Simulation summary

amorphous ternary oxide containing indium and zinc in a mole ratio of 1 to 5, In atom (with a share of the trapped electrons; neighbours O at 2.15, 2.22, 2.25 and 2.49 Å; nearest metal Zn at 2.61 Å; 2.44 Å from the defect) at an O vacancy holding one H (charge -1; as H on metal; the missing O was bonded to 2 In and 2 Zn; nearest metals Zn at 1.8 Å, In at 2.3 Å, In at 2.4 Å, Zn at 2.7 Å and Zn at 3.6 Å) by r2SCAN ΔSCF (remark: not checked against measurements; a learned potential made the glass; it may ionize in a larger cell; metals trap two of the electrons, and in HSE06 such forms are almost never as stable as charge +1; without the cell's charged background, about 0.2 eV higher per unit of positive charge) → In 3d chemical shift in binding energy, referenced to the average of all In sites in the defect-free film -0.53 eV
amorphous In-Zn oxide (In:Zn = 5:1), In atom (with a share of the trapped electrons; neighbours O at 2.14, 2.18, 2.26 and 2.28 Å; nearest metal In at 2.90 Å; 1.95 Å from the defect) at an O vacancy (charge 0; the missing O was bonded to 4 In; nearest metals In at 1.9 Å, In at 1.9 Å, In at 2.3 Å, In at 2.4 Å and In at 3.8 Å) by LAK ΔSCF on r2SCAN geometries (remark: not checked against measurements; a learned potential made the glass; it may ionize in a larger cell) → In 3d chemical shift in binding energy, referenced to the average of all In sites in the defect-free film -0.12 eV
amorphous In-Ga-Zn oxide (In:Ga:Zn = 2:1:2), In atom (neighbours O at 2.02, 2.11, 2.14 and 2.23 Å; nearest metal Ga at 2.95 Å; 2.4 Å from the defect) at an O vacancy (charge +2; the missing O was bonded to 2 In and 1 Ga; nearest metals Ga at 2.0 Å, In at 2.4 Å, In at 2.4 Å, Zn at 3.1 Å and Ga at 3.3 Å) by LAK ΔSCF on r2SCAN geometries (remark: not checked against measurements; a learned potential made the glass; without the cell's charged background, about 0.2 eV higher per unit of positive charge) → In 3d chemical shift in binding energy, referenced to the average of all In sites in the defect-free film 1.01 eV
amorphous ternary oxide containing indium and zinc in a mole ratio of 1 to 1, In atom (with a share of the trapped electrons; neighbours O at 2.18, 2.23, 2.25 and 2.60 Å; nearest metal In at 3.07 Å; 1.58 Å from the defect) at an O vacancy with one H 2.2 Å away (charge -1; as H on metal; the missing O was bonded to 2 In and 1 Zn; the metals nearest to the vacant site are In at 1.6 Å, In at 1.8 Å, Zn at 2.3 Å, In at 3.2 Å and In at 3.3 Å) by r2SCAN ΔSCF (remark: not checked against measurements; a learned potential made the glass; the structure isn't a minimum in HSE06; it may ionize in a larger cell; metals trap two of the electrons, and in HSE06 such forms are almost never as stable as charge +1; without the cell's charged background, about 0.2 eV higher per unit of positive charge) → In 3d chemical shift in binding energy, referenced to the average of all In sites in the defect-free film -0.26 eV
amorphous 3:1:2 indium-gallium-zinc oxide, nearest metal to an H on metal at interstitial H (charge -1) by HSE06 ΔSCF on r2SCAN geometries (remark: not checked against measurements; a learned potential made the glass; without the cell's charged background, about 0.2 eV higher per unit of positive charge; some sites include a lasting rearrangement of the glass; most sites probably have a lower form) → mean In 3d core-level binding-energy shift over 10 In sites (relative to the In mean in the defect-free film) -0.10 eV, min. ΔBE(In 3d) (10 In sites, vs. mean In BE of the defect-free film) -0.50 eV, ΔBE(In 3d) relative to the In mean in the defect-free film (max of 10 In sites) 0.16 eV, ΔBE(In 3d) vs. the defect-free film's In mean, avg. of the 4 sites bonded to 4 O + 1 H 0.00 eV, ΔBE(In 3d) vs. the defect-free film's In mean, avg. of the 6 sites bonded to 5 O + 1 H -0.17 eV
amorphous In-Ga oxide (In:Ga = 3:1), In atom (with a share of the trapped electrons; neighbours O at 2.10, 2.13, 2.17 and 2.20 Å; nearest metal Ga at 3.12 Å; 1.85 Å from the defect) at an O vacancy (charge 0; the missing O was bonded to 4 In; nearest metals In at 1.8 Å, In at 2.0 Å, In at 2.4 Å, In at 2.6 Å and In at 3.3 Å) by HSE06 ΔSCF on r2SCAN geometries (remark: not checked against measurements; a learned potential made the glass; it may ionize in a larger cell) → In 3d chemical shift in binding energy, referenced to the average of all In sites in the defect-free film -0.70 eV
amorphous 5:1:6 indium-gallium-zinc oxide, In atom (neighbours O at 2.11, 2.16, 2.17 and 2.21 Å; H at 1.77 Å; nearest metal Zn at 2.98 Å; 1.77 Å from the defect) at an O vacancy holding two H (charge 0; as two H on metals; the missing O was bonded to 1 In and 2 Zn; nearest metals Zn at 1.9 Å, In at 2.1 Å, Zn at 2.1 Å, Zn at 2.8 Å and Zn at 3.0 Å) by HSE06 ΔSCF on r2SCAN geometries (remark: not checked against measurements; a learned potential made the glass; includes a lasting rearrangement of the glass) → In 3d chemical shift in binding energy, referenced to the average of all In sites in the defect-free film -0.04 eV
amorphous 2:3:1 indium-gallium-zinc oxide, In atom (neighbours O at 2.05, 2.05, 2.14, 2.27 and 2.50 Å; nearest metal Ga at 3.12 Å; 2.28 Å from the defect) at an O vacancy (charge +2; the missing O was bonded to 2 In, 1 Ga and 1 Zn; nearest metals In at 2.3 Å, In at 2.6 Å, Zn at 2.7 Å, Ga at 2.7 Å and In at 3.4 Å) by HSE06 ΔSCF on r2SCAN geometries (remark: not checked against measurements; a learned potential made the glass; without the cell's charged background, about 0.2 eV higher per unit of positive charge) → In 3d chemical shift in binding energy, referenced to the average of all In sites in the defect-free film 1.02 eV
amorphous 1:3:2 indium-gallium-zinc oxide, In atom (neighbours O at 2.08, 2.09, 2.10, 2.17, 2.38 and 2.39 Å; nearest metal Zn at 2.94 Å; 2.59 Å from the defect) at interstitial H (charge +1; as a hydroxyl; nearest metals Zn at 2.3 Å, In at 2.6 Å, Ga at 2.8 Å, Zn at 2.9 Å and Ga at 2.9 Å) by r2SCAN ΔSCF (remark: not checked against measurements; a learned potential made the glass; includes a lasting rearrangement of the glass; without the cell's charged background, about 0.2 eV higher per unit of positive charge) → In 3d chemical shift in binding energy, referenced to the average of all In sites in the defect-free film -0.09 eV
Al2O3 on InGaZnO4 (both amorphous), In atom (bonded to 4 O at 2.08 to 2.29 Å and 1 In at 3.00 Å; 2.0 Å from the defect's centre; 6.0 Å into the amorphous InGaZnO4 from the other interface) at an O vacancy (charge 0; 6.4 Å into the amorphous InGaZnO4 from the interface) in a stack by r2SCAN ΔSCF on HSE06 geometries (remark: atoms' shifts narrowly missed their lab check; one small model of the interface) → In 3d CLS vs. mean BE inside defect-free a-InGaZnO4 -0.35 eV
amorphous ternary oxide containing indium and gallium in a mole ratio of 1 to 1, random atom, defect-free by LAK ΔSCF on r2SCAN geometries (remark: not checked against measurements; a learned potential made the glass) → avg. ΔBE(In 3d) (16 sites, vs. mean In BE of the defect-free film) -0.11 eV, minimum ΔEB(In 3d) over 16 sites, referenced to the mean for In in the defect-free film -0.77 eV, ΔBE(In 3d) relative to the In mean in the defect-free film (max of 16 sites) 0.55 eV, dispersion (1 s.d.) of indium 3d core-level shifts among 16 sites 0.29 eV, ΔEB(In 3d) relative to the In average in the defect-free film (mean of the 5 sites coordinated to 5 O) 0.00 eV, ΔEB(In 3d) relative to the In average in the defect-free film (mean of the 10 sites coordinated to 6 O) -0.13 eV